Calculations on Ca_Na in NaLaTi₂O₆ (I4̄2m) (1 of 4 replaced) with r2SCAN yield a substitution energy E_sub of -2.31 eV.